## B3-type GaN with cation-site occupancies of 8.33% Sr and 8.33% Hf, fully relaxed Ga40Sr4Hf4N48 supercell, one special quasi-random structure
r2SCAN results
remark: not checked against measurements
ΔE relative to wurtzite: 29.3 meV per formula unit

## rock salt AlN with Sr on 8.33% of the cation sites and Zr on 8.33% of the cation sites, stress-free, one quasi-random Al40Sr4Zr4N48 cell
PBEsol results
remark: the same calculation in r2SCAN+rVV10 missed its lab check
ΔE relative to wurtzite: 287.9 meV per formula unit